{"formula": "amorphous InGaZnO4", "case": "O atom (bonded to 2 In, 1 Ga and 1 Zn; 3.28 Å from the defect) at interstitial H (charge -1; as a hydroxyl; nearest metals Zn at 2.6 Å, Zn at 2.7 Å, In at 2.7 Å, Ga at 3.1 Å and Ga at 3.3 Å)", "xc": "r²SCAN", "remark": "not checked against measurements; a learned potential made the glass; metals trap two of the electrons, and in HSE06 such forms are almost never as stable as charge +1; includes a lasting rearrangement of the glass; without the cell's charged background, about 0.2 eV higher per unit of positive charge; with the core hole its sign may differ", "ΔEB(O 1s, initial state) with respect to the pristine-film O average [eV]": 0.53, "change in the atom's initial-state O 1s binding energy on introducing the defect [eV]": 0.09}
{"formula": "a-In–Ga–Zn–O with cation ratio In:Ga:Zn = 4:2:3", "case": "O atom (neighbours Ga at 1.93 Å (which has 5 O), Zn at 1.98 Å (4 O), In at 2.20 Å (6 O), In at 2.26 Å (5 O); 2.48 Å from the defect) at an O vacancy holding one H (charge +1; as H on metal; the missing O was bonded to 3 In and 1 Zn; nearest metals In at 2.1 Å, In at 2.3 Å, Zn at 2.3 Å, In at 2.4 Å and Zn at 3.2 Å)", "xc": "r²SCAN", "remark": "not checked against measurements; a learned potential made the glass; without the cell's charged background, about 0.2 eV higher per unit of positive charge; with the core hole its sign may differ", "ΔEB(O 1s, initial state) with respect to the pristine-film O average [eV]": 0.09, "change in the atom's initial-state O 1s binding energy on introducing the defect [eV]": 0.51}
{"formula": "amorphous In-Ga oxide (In:Ga = 2:1)", "case": "O atom (bonded to 3 In and 1 Ga; 3.00 Å from the defect) at interstitial H (charge -1; as a hydroxyl; nearest metals Ga at 2.3 Å, In at 2.6 Å, Ga at 2.7 Å, In at 3.0 Å and Ga at 3.5 Å)", "xc": "r²SCAN", "remark": "not checked against measurements; a learned potential made the glass; it may ionize in a larger cell; metals trap two of the electrons, and in HSE06 such forms are almost never as stable as charge +1; includes a lasting rearrangement of the glass; without the cell's charged background, about 0.2 eV higher per unit of positive charge; with the core hole its sign may differ", "ΔEB(O 1s, initial state) with respect to the pristine-film O average [eV]": 0.88, "change in the atom's initial-state O 1s binding energy on introducing the defect [eV]": 0.25}
{"formula": "a-In–Ga–Zn–O with cation ratio In:Ga:Zn = 2:1:1", "case": "O atom (neighbours Ga at 1.86 Å (which has 4 O), Zn at 1.92 Å (4 O), In at 2.14 Å (6 O)), defect-free, quenched sample 6", "xc": "r²SCAN", "remark": "not checked against measurements; a learned potential made the glass", "ΔEB(O 1s, initial state) with respect to the pristine-film O average [eV]": -0.13}